DFT-r2SCAN predicts that a neutral W-on-Ta antisite defect (12-fold site) in Ta₂NbW₅ (Pmm2) (32-atom supercell) has an average outward relaxation of the first-neighbor shell around the defect of -0.023 Å and a max. displacement of host atoms of 0.027 Å. DFT-r2SCAN predicts that the NbW₃Mo(010) surface (Fmm2) (6.7 Å thin film) has a vacuum work function of 4.81 eV.